formula, system, functional, calculated VBM–CBM gap [eV], expt.
periclase (magnesium monoxide), "(110) slab, t_film = 10.5 Å", revTPSS, 2.23, "bulk MgO (magnesia, Fm-3m): band gap 7.8 eV"